Simulation summary

| crystal | system | functional | remark | distance from C to its nearest bonded H neighbour [Å] | maximum C–H bond length [Å] | bonded C–C distance [Å] | C–Si bond length to the surface [Å] | C–Ti bond length to the surface [Å] | perpendicular height above the outermost heavy atom of the adsorbate-free substrate [Å] |
|---|---|---|---|---|---|---|---|---|---|
| clean C54-TiSi2(001) | C atom (bonded to 2 H and C, and to Si and Ti of the surface; one of 2 alike) of intact adsorbed C2H4, adsorbed at a surface density of 0.64 × 10¹⁴ per cm² | r2SCAN+rVV10 | the thin slab distorts; the surface is metastable, as it has a lower form | 1.10 | 1.12 | 1.52 | 1.96 | 2.75 | 1.8 |